First-principles data

wurtzite AlN(0001) capacitor with B-terminated ZrB2(0001) electrodes under short-circuit boundary conditions, 8 cation planes thick, AlB2-type ZrB2 strained to fit the film, abrupt single-domain model, at the interface that the polarization points toward by r²SCAN+rVV10 (remark: not checked against measurements) -> number of contacts per unit area between film Al and electrode B atoms 12.0 per nm², shortest contact distance between film Al and electrode B atoms 2.22 Å, avg. contact length, film Al to electrode B 2.22 Å